Calculations on the reaction Ge-O + HBr → Ge-Br + H-O of one molecule with one Ge-O bond in non-crystalline GeO2 (at one typical 1.76 Å bond of the attacked GeO4 unit, leaving O shared by 2 Ge with a bond angle of 116°, transition-state values) with r²SCAN+rVV10 (remark: a learned potential made the glass; the highest of 2 saddles; the attacked bond doesn't fully break) yield a Ge–O distance (attacked atom to leaving atom) of 1.92 Å, a r(Ge_attacked–Br_molecule) of 2.92 Å, a separation of the migrating hydrogen from the molecule-derived bromine of 2.28 Å and a r(leaving O···transferred H) of 1.01 Å.